Simulation summary

isolated slab with 6 metal-atom layers built from bulk P21/c HfO2 in the (001) orientation, 2×1 cell, bare, doped with 1 Si for Hf per 53 Å² cell, dopants in the second cation layer / r2SCAN on r2SCAN+rVV10 geometries (remark: not checked against measurements) / dissolution energy of SiO2 (α-cristobalite) with formation of monoclinic HfO2: 1.282 eV per Si / change in vacuum-level offset upon doping (face nearer the dopants minus far face): -0.23 eV
isolated slab with 6 metal-atom layers built from bulk P21/c Hf0.5Zr0.5O2 in the (-111) orientation, Hf and Zr in alternate planes, bare, doped with 1 Si for Hf per 44 Å² cell, dopants in the second cation layer / one-shot HSE06 on r2SCAN+rVV10 orbitals and geometries (remark: not checked against measurements) / dissolution energy of SiO2 (α-cristobalite) with formation of monoclinic HfO2: 2.225 eV per Si